Calculated properties

According to rev-vdW-DF2, adsorbed (CH₃)₃CNH₂ on Mo(110) with preadsorbed C₆H₆ at 1.7 per nm² (simulation cell of 1.75 nm² in the surface plane) (remark: this method missed its lab check on clean surfaces) has an Ead (negative = bound) of -1.14 eV.
At the HSE06-D3(BJ)//r2SCAN+rVV10 with a ωB97M-V cluster correction level, the etch step (*Ge)2GeCl2 + HCl(g) → (*Ge)GeCl3 + *GeH (HCl breaking the Ge-Ge back bond; once the site has reacted with 1 HCl) on dimerized Si₀.₅Ge₀.₅(100)-(2×1) with all dimer atoms singly capped by chlorine (Ge site with initial bond lengths Ge–Cl 2.17 and 2.18 Å, Ge–Ge 2.45 and 2.46 Å, cleavage of the 2.46 Å bond, 1.22 nm² surface cell) (remark: not checked against measurements; includes the strain of a crowded layer; one random arrangement of the alloy) shows a reactant adsorption energy (negative if bound) of -0.18 eV and a reaction energy ΔEr (product relative to isolated reactants) of -0.16 eV.
According to r2SCAN meta-GGA, Sn substituting for Al at the (112)[1-10] symmetric tilt grain boundary in θ-CuAl2 (1.21 solute atoms per nm²) (remark: may include another fault beside the boundary; a lower structure may exist) has a minimum Sn–Cu separation of 2.57 Å, a minimum Sn–Al separation of 2.75 Å and a normal expansion relative to the clean grain boundary of 0.08 Å.
According to rev-vdW-DF2, Al(EtCp)Cl2 adsorbed on Al-terminated NiAl(100) (remark: an adsorbate's ring lies on the surface, and has nearly left its metal) has a shortest Al-Al bond length at the adsorbate/surface interface of 2.58 Å, a smallest bond length between C of the adsorbate and Al of the surface of 2.04 Å, a smallest bond length between Cl of the adsorbate and Al of the surface of 2.37 Å, a largest C-C bond length inside the adsorbate of 1.59 Å, an Al-C bond length of the adsorbed species of 2.32 Å and a longest intra-adsorbate Al-Cl bond length of 2.37 Å.
According to RPBE, Mo-doped Σ7 (321)[1̄11] symmetric tilt grain boundary in fcc Ir (0.83 nm² per solute atom) (remark: only its sign in r2SCAN was checked against measurements) has a change in ideal work of separation per segregant atom, Rice-Wang thermodynamic model, segregant at its most favourable site on either fracture surface (negative if embrittling) of -0.23 eV.
At the r2SCAN on r2SCAN+rVV10 geometries level, intact adsorbed SiCl3 on Cu(111) (clean surface) (coverage = 1.14/nm2) shows an electron work function (EWF) with adsorbate of 5.13 eV.
At the TASK on r2SCAN geometries level, Si3Ge (P-4m2) with P on 0.521% of the Si sites (1.9×10²⁰ cm⁻³) (ordered alloy, periodic array of neutral dopants, site beside 4 Si, at the undoped r2SCAN lattice, site symmetry -42m, no spin-orbit coupling) (remark: not checked against measurements; another form is close in energy, and other methods may prefer it) shows a ΔEV on doping (host-core aligned) of -0.011 eV, an unfolded spectral weight of the valence band maximum of 98 %, a VBM weight on P of 0.2 %, a CBM energy of the doped crystal relative to the pristine CBM, after alignment at the host cores of -0.025 eV, an unfolded weight at the conduction band edge Ec of 100 % and a P-projected weight of the conduction-band edge of 0.4 %.
At the r2SCAN+rVV10//rev-vdW-DF2 level, H₂O on MeCp-covered Rh(211) (MeCp coverage 1.7 nm⁻²) (simulation cell of 1.78 nm² in the surface plane) (remark: the same calculation in rev-vdW-DF2 missed its lab check on clean surfaces; the layer rearranges into a lower form than its reference; the slab's lower magnetic state isn't used; the clean surface's cell may differ in width) shows a ΔΔE_ads vs. clean surface (positive = weaker binding) of 0.13 eV.
According to HSE06 (partly with r2SCAN force constants) + T-matrix and Boltzmann transport, Ta on Al's site in zinc-blende AlAs in F-43m (charge +2, no free-carrier scattering, 1e20 defects/cm³) (remark: the same calculation in r2SCAN missed its lab check on dopants that give free carriers; from a small supercell, whose images affect the defect strongly) has a κL (300 K, defect mass perturbation only) of 32.8 W/mK.
At the r2SCAN on r2SCAN+rVV10 geometries level, the reaction Si-O + HBr → Si-Br + H-O of one molecule with one Si-O bond in borophosphosilicate glass with three B and two P to 14 Si (modelled as Si28B6P4O75) (at one 1.63 Å bond picked as typical, with the attacked Si bonded to 4 O, and the leaving O to 2 Si at an angle of 141° to the bond) (remark: the same calculation in r2SCAN+rVV10 missed its lab check on reaction energies; the glass is a bond-switching model) shows a ΔEr with respect to the isolated gas molecule and the empty glass host (exothermic if < 0) of 1.20 eV.
At the r2SCAN on HSE06 geometries level, the Hᵢ-N_O associate in rock-salt magnesia (charge +1, spin 1/2, about Cs symmetry, nucleus: Mg with 1 H at 1.94 Å, 5 O at 1.96 to 2.14 Å and 1 N at 2.29 Å, 2.29 Å from the atom with the most spin, mean of 2 alike) shows a ²⁵Mg NQCC of 2.37 MHz and a Voronoi spin population of the atom of 0.004 electrons.
According to HSE06 hybrid DFT, the V_O-V_O associate in tetragonal zirconium orthosilicate in I4₁/amd (charge -3, spin 1/2, about C1 symmetry, nucleus: Zr with 6 O at 2.13 to 2.72 Å and 1 Zr at 3.09 Å, 3.09 Å from the atom with the most spin) (remark: hardly checked against measurements for such a metal; the orbital term is left out, and may be large; the isotropic part lacks core polarization) has a Zr-91 spin-dipolar hyperfine constant A_dip (A∥ = A_iso + 2A_dip) of -9.56 MHz.
According to DFT (PBEsol), the band of the C-C stretch of CH bonded to two C and Ru (the lower in wavenumber of 2 such; one mode per cell) at the reacting site after the step RuCp2 → Ru(C5H5)* + C5H5* on Al(111) (clean) (lateral cell size 1.1 nm²) (remark: the product may have lower forms) has an average length of the bonds undergoing the stretching vibration of 1.432 Å.
At the rev-vdW-DF2 level, MoOBr(ad) → MoBr(ad) + O(ad) on β-Mo₂N(001) (Mo/N-terminated) (remark: this method missed its lab check) shows an Ea from the adsorbed reactant of 1.78 eV.
According to RPBE//r2SCAN+rVV10, the reaction O-SiMe2(NMe2)* + H2O → O-SiMe2(OH)* + HNMe2 (co-reactant's ligand exchange; following O-H* + SiMe2(NMe2)2 → O-SiMe2(NMe2)* + HNMe2; the grafted Si is bonded to one O of the surface) on non-crystalline InGaZnO₄ bearing 6.9 surface OH groups per nm² (periodic cell with a 1.16 nm² cross section) (remark: r2SCAN+rVV10 missed its lab check on barriers; a higher saddle may lie on the way; one patch of a glass that a learned potential made) has a ΔE‡, largest minimum-to-saddle rise of 1.11 eV, a transition-state energy relative to the separated reactants of 0.88 eV and a reverse energy barrier starting from an intermediate of 0.24 eV.
According to r2SCAN+rVV10, the band of the bend of OH bonded to Si (mixed with the Si-O stretch of OH bonded to Si; motion of the slab's own bonds; one mode per cell) at the reacting site before the step O-H* + Si(nPr)Cl3 → O-Si(nPr)Cl2* + HCl on (101) surface of α-cristobalite SiO₂ with 4.9 Q³ silanols/nm² (lateral cell size 1.6 nm²) has a portion of the band attributable to the stated motion of 61 %.
At the r2SCAN meta-GGA level, the V_Ge-Hf_Ge associate in alpha-quartz germania (energetically preferred configuration in each charge state) (remark: the supercell may bias an open shell's anisotropy; depends on the cell's size; not checked against measurements) shows a lowest eigenvalue of the elastic dipole tensor in charge state -1, with the Fermi level at the VBM (positive for lattice expansion) of -13.5 eV, an intermediate principal component of the defect elastic dipole in charge state -1, Fermi energy at the valence-band maximum, positive for a defect that expands the host of 0.5 eV and a largest principal value of the elastic dipole tensor in charge state -1 with the Fermi level at the VBM (positive for lattice expansion) of 10.5 eV.
According to PBE0-D3(BJ)//ωB97X-D3(BJ), the gas-phase oxidative addition Rh(CH2CHCH2)(CO) + N2H4 → Rh(CH2CHCH2)(NH2)2(CO) (remark: the same calculation in ωB97M-V missed its lab check on activation energies; spin-contaminated) has an enthalpy of the singlet transition state relative to the separated reactants at 298 K of 60.1 kJ/mol.
At the LAK on r2SCAN geometries level, AlP (F-43m) with S replacing 1.56% of the P atoms (3.8×10²⁰ cm⁻³) (neutral dopants in a periodic supercell, undoped r2SCAN lattice parameters, without SOC) (remark: the same calculation in HSE06 missed its lab check) shows an EF − EV of 2.599 eV, an electron optical mass of 0.419 m_0 and a bare plasma frequency ωp of 1.12 eV.
At the ωB97M-V//ωB97X-D3(BJ) level, the gas-phase reaction Ti(CH₃)Cl₃ + N₂H₄ → Ti(NH₂NH)Cl₃ + CH₄ shows an Eckart tunnelling factor κ at 100 °C for the highest TS of 4.3, an Eckart tunnelling factor κ at 200 °C for the highest TS of 2.4, an Eckart tunnelling factor κ at 300 °C for the highest TS of 1.8 and an Eckart tunnelling factor κ at 400 °C for the highest TS of 1.5.
According to harmonic transition-state theory on optB88-vdW//rev-vdW-DF2, the reaction TiBr* + H* → Ti* + HBr* on Si/Ti-terminated C54-TiSi2(131) (axes a < b < c) (remark: the same calculation in rev-vdW-DF2 missed its lab check on barriers; no saddle, and the path may rise further) has a base-10 logarithm of the per-site forward rate constant in s⁻¹ at 200 °C and unit coverages of -11.0, a base-10 logarithm of the per-site forward rate constant in s⁻¹ at 300 °C and unit coverages of -6.5 and a base-10 logarithm of the per-site forward rate constant in s⁻¹ at 400 °C and unit coverages of -3.4.
According to r2SCAN+rVV10, Si(111) (top Si atoms each bonded to one OH) after replacing 0.9 OH/nm² with Cl (lateral cell area of 1.15 nm²) (remark: this method missed its lab check on level shifts) has a ΔE_vac vs. the unmodified surface (referenced to the potential deep in the slab) of 0.24 eV.
At the ωB97X-D3(BJ) level, an intermediate in the gas-phase exchange of ligands between Ta(CH₃)F₄ and Al(CH₃)₃ to give Ta(CH₃)₂F₃ and Al(CH₃)₂F (total spin 0, having both the existing and the new bonds) shows a Ta–F distance (bond broken in the reaction) of 2.10 Å, a Mayer bond order (MBO) of the Ta–F bond cleaved during the reaction of 0.45, an Al–C distance (bond broken in the reaction) of 2.13 Å, a Mayer bond order (MBO) of the Al–C bond cleaved during the reaction of 0.56, a Ta–C distance (bond formed in the reaction) of 2.38 Å and a Ta–C Mayer BO (bond made in the reaction) of 0.58.
According to r2SCAN ΔSCF on r2SCAN+rVV10 geometries, a surface O atom (bonded to Zn, and to Si of the adsorbate; accepting an H bond from O; 0.7 Å above the adsorbate-free surface's top heavy atom) beside reacted SiHMe3 (split into C3H9Si (on O) and H (on Zn)) on ZnO(0001) (wurtzite, hydroxylated, 5.6 bridging OH/nm²) (coverage = 0.92/nm2) (remark: its lab check passed, but had no case like this; the slab has an unscreened polarization field; other products may be lower) has a final-state (screening) contribution to the O 1s binding energy shift from the substrate line of 0.79 eV.